First-principles data

Within r²SCAN, lithium magnesium sulfide (Li₂Mg₄S₅) in P-3m1 (species: H2O O2) is found to have a −ΔE_rxn for H₂O uptake of 0.85 eV per molecule, a H₂O uptake by weight in the first reaction step of 13.3 %, a −ΔE_rxn for O₂ uptake of 5.18 eV per molecule and an O₂ uptake by weight in the first reaction step of 23.6 %.

Within r²SCAN, calcium lanthanum hydride (CaLaH₅) in R3m (species: H2O) is found to have a −ΔE_rxn for H₂O uptake of 1.96 eV per molecule and a H₂O uptake by weight in the first reaction step of 9.8 %.

Within r2SCAN+rVV10, Ruddlesden-Popper Ba₂SnO₄ (species: H2O) is found to have a −ΔE_rxn for H₂O uptake of 1.37 eV per molecule and a H₂O uptake by weight in the first reaction step of 2.0 %.